Formula & Symmetry & System & Method & Remark & Result \\
\hline
tetragonal intermetallic ScNi2Au & P4/mmm & neutral Sc-on-Au antisite, 32-site supercell, all Δμ = 0 relative to the elemental phases & LDA & doubtful: it includes the strain energy of another functional's geometry & E_form 0.71 eV \\
tetragonal intermetallic Fe2PtPdNi2(101) surface & P4/mmm & slab thickness = 7.7 Å & HSE12s & - & theoretical energy gap 0.00 eV \\
Rh3Ni & Fmmm & - & HSE & - & D(E) averaged from about 0.4 eV below to about 0.4 eV above EF 0.574 states/eV per atom; spin polarization around the Fermi energy -8.53 %; largest single-site spin moment (m_max) 1.399 Bohr magnetons \\
monoclinic potassium lanthanum tantalum oxide (KLa2TaO6) & C2/m & F-for-O substitution (site 1 of 4), 1 out of 24 & HSE & - & substitution energy E_sub 0.32 eV \\
orthorhombic sodium silver chloride (Na2AgCl3) & Immm & (100) facet, slab thickness = 7.9 Å & GGA-PBEsol & - & EA 3.31 eV \\
Sb4STe5 & Cm & - & HSE06+D3 & - & V/N 31.2 A^3/atom \\
triclinic In2Al3GaAs4Sb2 & P1 & - & HSE & - & directionally averaged hole effective mass (harmonic mean) 0.173 m0; mixing energy relative to InAl2As2Sb and InGa2As2Sb in the Cm structure -2.071 meV per atom \\
A15 Nb3Ir & - & Re-for-Ir substitution, 1 out of 8 & TM & doubtful: it includes the strain energy of another functional's geometry & substitution energy E_sub 0.95 eV \\